- delta′-niobium nitride (P6_3/mmc), initial structure: P63/mmc, variant 2: SevenNet-l3i5 (machine-learned potential) total energy with respect to the P63/mmc structure (form 1) -162.6 meV per atom